Simulation summary

AsSe2 (C2, monoclinic); diffusion Monte Carlo on cohesion (with LDA's fixed nodes); DMC cohesive energy 2.69 eV per atom
elpasolite Cs2NaScF6; derived from r²SCAN and from AFQMC on cohesion (with the RPA's size correction); AFQMC cohesive energy per unit volume 0.279 eV/Å³
Ga2SnTe (I-42d, tetragonal); HSE06; bulk modulus K at the HSE06 level 44.1 GPa; shear modulus (HSE06) 27 GPa; HSE06 Young's modulus 67 GPa
Sr4Zr3O10 (I4/mmm, tetragonal); HSE06; theoretical bandgap 4.78 eV
delafossite AgInO2 (R-3m); r2SCAN; magnetization M 0.00 μ_B/atom
niobium digermanide (11-21) surface (P6_222, hexagonal); r2SCAN; surface energy σ 1.49 J m⁻²
NdFe6Ga6 (Immm, orthorhombic); r2SCAN; E_f -0.24 eV per atom
Ti2AuN (P6_3/mmc, hexagonal); r2SCAN; cell volume per atom 13.3 Å³/atom
half-Heusler titanium nickel tin; HSE06; theoretical bandgap 0.60 eV
TmMnSi (0 0 1) surface (Pnma, orthorhombic); r2SCAN; surface energy σ 1.70 J m⁻²
Ta3SiC (Cmcm, orthorhombic); r2SCAN; shear modulus 134 GPa; modulus of elasticity 343 GPa
YNi5 (0001) surface (P6/mmm, hexagonal); r2SCAN; surface energy σ 2.22 J m⁻²
TaMo2 (I4/mmm, tetragonal); r2SCAN; shear modulus 116 GPa; modulus of elasticity 301 GPa
Hf4TiC5 (I4/m); r2SCAN; shear modulus 190 GPa; modulus of elasticity 453 GPa
Nb2Mn9Ge8 (Pnma); r2SCAN; ρ 7.53 g/cm³; ΔE vs. competing phases 7 meV per atom; cohesive energy (E_coh) 4.08 eV per atom; total density of states (TDOS) at EF 0.46 per eV per atom
LaNiIn4 (Cmcm, orthorhombic); r2SCAN; ρ 7.91 g/cm³; ΔE vs. competing phases -24 meV per atom; cohesive energy (E_coh) 3.52 eV per atom; total density of states (TDOS) at EF 0.37 per eV per atom
ZnBeO2 (2 1 0) surface (Pna2_1, orthorhombic); r2SCAN; surface energy σ 1.28 J m⁻²
Al2GeTe (I-42d, tetragonal); the RPA on a second structure type (on r²SCAN's orbitals); random phase approximation (RPA) energy difference, α-NaFeO2-type minus given structure 251 meV per atom; absolute value of the energy difference ΔE with respect to the α-NaFeO2 structure type in the random-phase approximation 251 meV per atom
AlB2-type chromium diboride (P6/mmm, hexagonal); r2SCAN; E_f -0.35 eV per atom [observed: formation enthalpy -31 kcal/mol, or -0.448 eV/atom (C32, hexagonal)]
Sc4C3 (I-43d); r²SCAN+rVV10; ρ 3.87 g/cm³; ΔE vs. competing phases -57 meV per atom; cohesive energy (E_coh) 6.38 eV per atom
ScTaN2 (P63/mmc); r2SCAN; ρ 9.83 g/cm³; ΔE vs. competing phases -77 meV per atom; cohesive energy (E_coh) 7.26 eV per atom; total density of states (TDOS) at EF 0.01 per eV per atom
Mn3Ga4Ge2 (C2, monoclinic); r2SCAN; shear modulus 41 GPa; modulus of elasticity 103 GPa
Cd3ZnTe4 (I-42m, tetragonal); HSE06; theoretical bandgap 1.71 eV
La2Pd2O5 (P42/m); HSE06; theoretical smallest direct band-gap energy Eg,dir 2.98 eV; theoretical electronic band gap Eg with SOC included 2.86 eV
Lu2Co3Ru (P6_3/mmc, hexagonal); r2SCAN; maximum local magnetic moment 1.72 μ_B; saturation magnetisation μ_0M_s 0.56 T; Fermi-level spin polarization magnitude 52 %; energy by which FM order is favored over the best competing order 5 meV per magnetic atom
Dy2OsGa3 (P6_3/mmc, hexagonal); r2SCAN; cell volume per atom 18.3 Å³/atom
Heusler Co2FeIn (Fm-3m, cubic); r2SCAN; E_f 0.04 eV per atom
HgBeTe2 (I-42d, tetragonal); r2SCAN; magnetization M 0.00 μ_B/atom
AcIr (Cmcm); PBEsol+DMFT at 600 K with a fixed double counting, paramagnetic; DMFT bandgap Eg in the PM phase 0.0 eV; mass renormalisation factor within DMFT 1.07; DMFT Sommerfeld coefficient Cel/T per formula unit 1.4 mJ/(mol K²); DMFT local moment μ_loc (instantaneous) 1.258 μ_B; long-time μ_loc (DMFT) 0.04 μ_B
Ti4CrC4 (I4/m), u: 6.9, j: 0.3, double counting: fixed, bands: pbesol, kelvin: 600; PBEsol+DMFT at 600 K with U = 6.9 eV, J = 0.3 eV and a fixed double counting, paramagnetic; DMFT bandgap Eg in the PM phase 0.0 eV; mass renormalisation factor within DMFT 1.38; DMFT Sommerfeld coefficient Cel/T per formula unit 18.1 mJ/(mol K²); largest screened local moment along one axis from paramagnetic DMFT 0.57 μ_B; largest equal-time local moment along one axis in DMFT 1.86 μ_B
trigonal selenium; diffusion Monte Carlo on cohesion (with LDA's fixed nodes); DMC cohesive energy 2.415 eV per atom [observed: cohesive energy 2.41 eV per atom (enthalpy of atomization at 298 K)]
NdNiAl4 (Cmcm, orthorhombic); r2SCAN; ρ 4.85 g/cm³; ΔE vs. competing phases 5 meV per atom; total density of states (TDOS) at EF 0.33 per eV per atom